Calculated properties

NiFe(PO$_4$)$_2$ (#11) by r2SCAN+U => largest local spin moment inside an integration sphere 3.98 μ_B
NbMnB$_2$ (#62) by DFT-r2SCAN => largest local spin moment inside an integration sphere 1.64 μ_B, splitting between spin-up and spin-down bands averaged over the top 1 eV of filled states 0.065 eV, mean spin splitting ⟨ΔE$_s$⟩ of the empty bands (lowest 1 eV) 0.067 eV, largest transport spin polarization 23 %, energy difference E$_{non}$-AM − E$_{AM}$ between the most stable non-altermagnetic and altermagnetic orders 9.0 meV per magnetic atom
Sr2LaMn3O9 (C2/c) by r2SCAN+U => largest local spin moment inside an integration sphere 3.00 μ_B, energy difference E$_{non}$-AM − E$_{AM}$ between the most stable non-altermagnetic and altermagnetic orders -60 meV per magnetic atom
ScZrCo (#8) by DFT-r2SCAN => largest local spin moment inside an integration sphere 0.98 μ_B
Ti$_5$CoPd$_4$ (#25) by DFT-r2SCAN => largest local spin moment inside an integration sphere 1.45 μ_B
NaCu$_6$InO$_8$ (#200) by r2SCAN+U => largest local spin moment inside an integration sphere 0.60 μ_B
CoFeBrCl$_4$ (#12) by r2SCAN+U+rVV10 => largest local spin moment inside an integration sphere 3.82 μ_B
CoPt4Cu (P4/mmm) by DFT-r2SCAN => largest local spin moment inside an integration sphere 2.26 μ_B
FeCoSn$_2$ (#10) by DFT-r2SCAN => largest local spin moment inside an integration sphere 2.83 μ_B
FeNi$_4$Al$_5$ (#123) by DFT-r2SCAN => largest local spin moment inside an integration sphere 2.29 μ_B
Cr2GeTe6 (P-31m) by r2SCAN+rVV10 => largest local spin moment inside an integration sphere 3.08 μ_B
Sr$_2$CoO$_2$Br$_2$ (#139) by r2SCAN+U+rVV10 => largest local spin moment inside an integration sphere 2.48 μ_B
MoSb4O12 (I4/mmm) by r2SCAN+U => largest local spin moment inside an integration sphere 1.33 μ_B
Sc$_2$FeAl$_3$ (#194) by DFT-r2SCAN => largest local spin moment inside an integration sphere 2.54 μ_B, energy difference E$_{non}$-AM − E$_{AM}$ between the most stable non-altermagnetic and altermagnetic orders -11 meV per magnetic atom
YMnCo$_3$B (#191) by DFT-r2SCAN => largest local spin moment inside an integration sphere 3.42 μ_B, energy difference E$_{non}$-AM − E$_{AM}$ between the most stable non-altermagnetic and altermagnetic orders -73 meV per magnetic atom
VPdAu (#107) by DFT-r2SCAN => largest local spin moment inside an integration sphere 1.79 μ_B